Simulation summary

formula	symmetry	case	functional	remark	result
MgZn₇O₈ (101̄0) surface	P3m1	top layer Zn₂O₂, then Zn₂O₂ and Zn₂O₂, from the bulk band edges	HSE06	-	electron affinity 4.3 eV
BaMnP₂O₇ (0 1 0) surface	P1̄	top layer 2 O, then Mn, from the bulk band edges	r2SCAN+U	-	ionization potential 6.1 eV
β-Ga₂O₃	-	vacancy-mediated gallium self-diffusion, -3 charge state	CCSD(T) embedded in RPA+	In 90 sites r2SCAN's value is 1.57 eV, so it may not be converged with the cell's size; r2SCAN's value in the smaller cell, where this and the later corrections are taken, differs from the larger cell's by 0.43 eV; not checked against measurements	migration barrier (one hop, over the shortest distance, 3.04 Å) 1.18 eV
EuGe₂ (1 1 0) surface	Cmmm	top layer a half layer of Eu, then Ge	r2SCAN	-	outer atoms move out from slab middle (Eu) -0.57 Å
HfO2	Pca21	Al on Hf's site next to interstitial H	HSE06	-	metastable transition level above valence band (0/-1) 5.70 eV; metastable transition level below conduction band (0/-1) 0.38 eV; metastable transition level above valence band (-1/-2) 3.27 eV; metastable transition level below conduction band (-1/-2) 2.82 eV
Ca₂Al₂O₅	Fmmm	silicon-for-aluminum substitution, 8g site at (0.32, 0, 0), under growth conditions most favorable to the defect	r2SCAN with HSE06 band edges	further charges may be stable	formation energy with Fermi level at valence band top (charge +1) -2.67 eV; formation energy with Fermi level at valence band top (charge -1) 4.94 eV
CdₓMg₁₋ₓSiAs₂ (x = 0.357)	I4̄2d	random-alloy phase	r2SCAN	-	mixing energy -0.6 meV/atom; interaction parameter -0.011 eV per shared site; density 4.11 g/cm³; volume above Vegard's law 0.0 %
Ti₂SnO₆	P3̄1m	interstitial oxygen, Δμ at the growth limit of lowest defect ΔH_f	r2SCAN with HSE06 band edges	further charges may be stable	formation energy with Fermi level at valence band top (charge +2) 1.05 eV; formation energy with Fermi level at valence band top (charge +1) 2.46 eV; formation energy with Fermi level at valence band top (charge 0) 3.68 eV; formation energy with Fermi level at valence band top (charge -1) 7.02 eV; formation energy with Fermi level at valence band top (charge -2) 9.06 eV
double perovskite Sr₂SmSbO₆	-	fluorine-for-oxygen substitution, site multiplicity 4, Wyckoff letter e, coordinates 0.18 0.03 0.27	HSE06	4f levels left out	transition level above valence band (+1/-1) 4.13 eV; transition level below conduction band (+1/-1) 1.50 eV
CdZn₃O₄	Pmn2₁	missing cadmium atom, Δμ at the growth limit of lowest defect ΔH_f	r2SCAN with HSE06 band edges	-	formation energy with Fermi level in mid gap 3.83 eV
zinc-blende AlP	F4̄3m	interstitial phosphorus	HSE06	-	emission width at 300 K (hole capture at charge 0) 0.51 eV
B20 MnSi (1 0 0) surface	P2₁3	top layer MnSi, then MnSi	r2SCAN	-	moment within spheres of topmost atoms (Mn) 3.26 μB
rutile (TiO₂)	-	oxygen divacancy	HSE06	sensitive to the host's soft mode; v_O–v_O(+4) may not be converged	metastable transition level above valence band (+4/+3) 3.25 eV; metastable transition level below conduction band (+4/+3) 0.14 eV
YScGeO₅ (1 0 0) surface	C2/c	top layer O, then O and YScGeO, from the bulk band edges	r2SCAN	-	ionization potential 7.0 eV
BiZn₂VO₆	P1̄	electron self-trapping	r2SCAN	-	trapping energy 0.60 eV; level below conduction band 1.41 eV; distortion energy 0.81 eV; hopping barrier 0.27 eV
orthorhombic MgSnN₂	-	aluminum-for-tin substitution	r2SCAN with HSE06 band edges	further charges may be stable	transition level above valence band (0/-1) 0.67 eV; transition level below conduction band (0/-1) 1.60 eV